Crystal	Symmetry	Functional	Bulk modulus B [GPa]
lithium dichromate	C2/c	r2SCAN+rVV10	36
Na2MnPt3	R-3m	r2SCAN	107
MnFeRh2	Fm-3m	r2SCAN	202
MnFeGe	P-62m	r2SCAN	149
Li2Si2O3Se2	P2	r2SCAN	29
CsPd2Sb2	C2/m	r2SCAN	28
Na3Bi(BO3)2	P21/c	r2SCAN	54
Ba4AcAsS4	I4/m	r2SCAN+rVV10	49
TaV3Te2	C2/m	PBEsol	120
TlIn7Te8Se4	P1	r2SCAN+rVV10	24
LiSrBiMoO6	P21	r2SCAN	59
La4Zn3O9	Pnma	r2SCAN+U	107
TiNbV2O9Cl	P4/n	r2SCAN+U+rVV10	44
Sb4Te	P-3m1	r2SCAN+D4	35
Pd3Pt3BeTe2	P-62m	r2SCAN	141
Ca7CuZn8O16	Pmn21	PBEsol	108
Ni2RuWRe2O11F	Amm2	r2SCAN	204
rubidium trimolybdate	Pnma	r2SCAN+U+rVV10	35
Cs2SeS	P21/c	r2SCAN+rVV10	10
Co8Ni	I4/mmm	r2SCAN	205
NaZr4N6	Cmcm	r2SCAN	146
Mg3V2O8	P4332	r2SCAN+U	116
WMoO6	Pmn21	r2SCAN+rVV10	69
Nb3Sb2	I4/mmm	r2SCAN	68